Calculated properties

I41/amd Sn(100) on Fm-3m Xe(100) | r²SCAN+rVV10 with HSE06 band edges (remark: this method failed a lab check: a barrier's change between two metals on one substrate) | Φ_Bn 2.94 eV | Φ_Bp 4.03 eV
Im-3m tungsten(110) contact on Fm-3m potassium hexachloropalladate(IV) (111) | r²SCAN+rVV10 with HSE06 band edges (remark: this method failed a lab check: a barrier's change between two metals on one substrate) | Φ_Bn 0.274 eV | Φ_Bp 1.86 eV
R-3m PtCoO2(0001) contact on R-3m NaTlO2(10-14) | r²SCAN+rVV10 with HSE06 band edges (remark: this method failed a lab check: a barrier's change between two metals on one substrate) | Φ_Bn -0.533 eV | Φ_Bp 2.36 eV
Fm-3m holmium monosulfide (100) contact on P-4m2 AlGaAs2(100) [zincblende (110)] | r²SCAN+rVV10 with HSE06 band edges (remark: this method failed a lab check: a barrier's change between two metals on one substrate; 4f levels left out) | Φ_Bn 1.29 eV | Φ_Bp 0.459 eV
Fm-3m lanthanum bismuthide (100) contact on I-42d zinc germanium phosphide (100) | r²SCAN+rVV10 with HSE06 band edges (remark: this method failed a lab check: a barrier's change between two metals on one substrate) | Φ_Bn 1.15 eV | Φ_Bp 0.718 eV
P6/mmm magnesium diboride (0001) contact on Pmc2_1 InGaN2(100) [wurtzite (11-20)] | r²SCAN+rVV10 with HSE06 band edges (remark: this method failed a lab check: a barrier's change between two metals on one substrate) | Φ_Bn -0.497 eV | Φ_Bp 2.09 eV
Pmmn CuTe(001) on I-42m Cu2CdSnS4(001) | r²SCAN+rVV10 with HSE06 band edges (remark: this method failed a lab check: a barrier's change between two metals on one substrate) | Φ_Bn 0.533 eV | Φ_Bp 0.537 eV
P-6m2 niobium nitride (10-12) contact on Fm-3m thallium hexachloroplatinate (100) | r²SCAN+rVV10 with HSE06 band edges (remark: this method failed a lab check: a barrier's change between two metals on one substrate) | Φ_Bn 0.364 eV | Φ_Bp 2.20 eV
R-3 Mo3Te4(01-12) on F-43m BN(110) | r²SCAN+rVV10 with HSE06 band edges (remark: this method failed a lab check: a barrier's change between two metals on one substrate) | Φ_Bn 3.39 eV | Φ_Bp 2.40 eV
Cmcm ZrSi2(001) on P42/mnm TiO2(100) | r²SCAN+rVV10 with HSE06 band edges (remark: this method failed a lab check: a barrier's change between two metals on one substrate) | Φ_Bn 0.469 eV | Φ_Bp 2.91 eV
I-4 trinickel phosphide (110) contact on F-43m zinc sulfide (110) | r²SCAN+rVV10 with HSE06 band edges (remark: this method failed a lab check: a barrier's change between two metals on one substrate) | Φ_Bn 1.76 eV | Φ_Bp 1.65 eV
P6_3/mmc hafnium(10-11) contact on I-42d CuBSe2(110) | r²SCAN+rVV10 with HSE06 band edges (remark: this method failed a lab check: a barrier's change between two metals on one substrate) | Φ_Bn 1.19 eV | Φ_Bp 1.15 eV